DFT results

Na₂VO₃ in Pnma, #62
functional: r2SCAN+U
remark: the magnetic order is undecided
magnetic moment per atom: 0.17 μB per atom

Rb3GeSe3 in C2/m
functional: r2SCAN+rVV10
magnetic moment per atom: 0.00 μB per atom

rubidium hydroxide in R3m, #160
functional: r2SCAN+rVV10
enthalpy of formation: -1.40 eV/atom
expt.: RbOH (P21/m): formation enthalpy = -418.2 kJ/mol (298.15 K)

Cs2Cr2O5 in I213
functional: r2SCAN+U
calculated band gap: 1.85 eV

ScNiAl₂ in Cmcm, #63
functional: r2SCAN
volume: 15.8 Å^3/atom

TlCuMnS2 in Cc
functional: r2SCAN
calculated Eg^dir: 1.38 eV

Ba2Cu2Cd2S5 in C2/m
functional: r2SCAN
magnetic moment per atom: 0.00 μB per atom

harmunite (monocalcium ferrite)
functional: r2SCAN+U
largest local moment: 3.97 μB
magnetization: 0.00 T
FM stabilisation energy against the most favourable competing order: -96 meV per magnetic atom
expt.: ordered moment = 4 μB (for Fe, 4.2 K)

Nb₆SiB in Amm2, #38
functional: r2SCAN
volume: 16.1 Å^3/atom

lead zinc tungstate in Pmn2₁, #31
functional: r2SCAN
high-frequency dielectric constant ε∞ (r2SCAN): 5.64

Na₃V₃B₂O₁₂ in P31m, #157
functional: the learned potential PET-OMATPES, at its own relaxed structure and not DFT's
volume after relaxation with a machine-learning potential only: 11.82 Å^3/atom
formation energy after relaxation with a machine-learned potential only: -2.366 eV/atom
MLIP E_hull (MLIP-relaxed structure): 109 meV/atom

KScSe2 in R-3m
functional: r2SCAN
mass per unit volume: 3.85 g cm⁻³
atomisation energy per atom: 4.36 eV/atom

Ba₃Fe₂TiO₉ in P6₃mc, #186
functional: r2SCAN
magnetic moment per atom: 0.00 μB per atom

Na₂GeB₃ in R-3m, #166
functional: r2SCAN+rVV10
magnetic moment per atom: 0.00 μB per atom

As₂TeSe₂ in Cmc2₁, #36
functional: r2SCAN
high-frequency dielectric constant ε∞: 10.59

Li₂MgSi in F-43m, #216, start: r²SCAN
functional: G₀W₀@r2SCAN
lowest direct r2SCAN+G0W0 bandgap: 2.70 eV
r2SCAN-based G0W0 direct–fundamental gap difference: 2.09 eV